{"formula": "gaseous OsO4", "case": "name: osmium tetroxide", "xc": "PBE0-D3(BJ)//ωB97X-D3(BJ)", "remark": "not checked against measurements; the double hybrid and the other functionals disagree", "IP_ad [eV]": 12.36}
{"formula": "Br(ads) on tetragonal MoSi2(112) with Si termination and 12.1 O(ads) per nm² already present", "case": "surface cell area 1.24 nm²", "xc": "RPBE//rev-vdW-DF2", "remark": "the same calculation in rev-vdW-DF2 missed its lab check on clean surfaces; the surface itself rearranges; the layer has a lower arrangement that the search missed; may include a further rebuilding of the surface", "adsorption energy, with more negative values meaning stronger binding [eV]": -2.33, "ΔE_ads relative to the clean surface (positive = weaker adsorption) [eV]": 0.56}